Simulation summary

Hf₂Ir₂CoNiAl₂ (space group P-4m2), platinum substitutional on iridium (Pt_Ir) (site 1 of 2), 1 in every 8 substituted by PBEsol => density of states within about 0.4 eV of the Fermi level 0.545 states/eV per atom, spin polarisation near the Fermi level 5.92 %, largest spin moment on one atom 1.053 μB
BaLa₄ (space group I4/mmm), neutral lanthanum-site vacancy (V_La) (next to 4 Ba and 8 La), 25-atom host supercell by HSE06 => density of states within about 0.4 eV of the Fermi level 1.293 states/eV per atom
Ti₂Co₃Al₃ (space group P4mm), silicon substitutional on aluminum (Si_Al) (12-fold site), 1 in every 12 substituted by PBEsol => density of states within about 0.4 eV of the Fermi level 0.631 states/eV per atom
Mg₁₅Sb (space group P-6m2) by PBEsol => density of states within about 0.4 eV of the Fermi level 0.411 states/eV per atom
MgY₃Sc₃Se₈ (space group R-3m), neutral scandium interstitial (Scᵢ), 30-atom host supercell by HSEsol => density of states within about 0.4 eV of the Fermi level 0.369 states/eV per atom
Ag₂Pt₃Cu₃ (space group R-3m) by r2SCAN => density of states within about 0.4 eV of the Fermi level 0.411 states/eV per atom, energy of mixing from Pt5Cu3 and Ag5Cu3 in the R-3m structure 14.61 meV/atom
Mo₃Pd₁₃ (space group Amm2), copper substitutional on palladium (Cu_Pd) (site 1 of 7), 1 in every 26 substituted by r2SCAN => density of states within about 0.4 eV of the Fermi level 0.829 states/eV per atom
delta-AuSn, scandium substitutional on gold (Sc_Au), 1 in every 16 substituted by HSE06 => density of states within about 0.4 eV of the Fermi level 0.326 states/eV per atom
ZrTi₃Ta₂Ge₄ (space group Amm2) by MS2 => density of states within about 0.4 eV of the Fermi level 0.497 states/eV per atom
Hf4CuP (space group P4/mcc) by optB86b-vdW => density of states within about 0.4 eV of the Fermi level 0.831 states/eV per atom
Fe₄Co₇Pt₃ (space group P4mm), molybdenum substitutional on iron (Mo_Fe) (site 3 of 4), 25% Mo substitution by HSE06 => density of states within about 0.4 eV of the Fermi level 0.332 states/eV per atom, spin polarisation near the Fermi level -21.74 %, net spin moment of the cell 25.3 μB, largest spin moment on one atom 3.348 μB
ZrNbV₄ (space group F-43m), tantalum substitutional on vanadium (Ta_V), 1 in every 16 substituted by r2SCAN => density of states within about 0.4 eV of the Fermi level 1.540 states/eV per atom
BaIrP (space group Cmce) by r2SCAN => density of states within about 0.4 eV of the Fermi level 0.434 states/eV per atom
Ta₂Nb₄CN₅ (space group C2/m), neutral niobium-site vacancy (V_Nb) (next to 6 N), 36-atom host supercell by r²SCAN+SOC => density of states within about 0.4 eV of the Fermi level 0.279 states/eV per atom
A15 Mo₃Ir, copper substitutional on iridium (Cu_Ir), 1 in every 8 substituted by HSEsol => density of states within about 0.4 eV of the Fermi level 0.784 states/eV per atom
Y₃Cu₉Al₂ (space group C2/m), neutral yttrium-site vacancy (V_Y) (18-fold site), 28-atom host supercell by HSEsol => density of states within about 0.4 eV of the Fermi level 0.419 states/eV per atom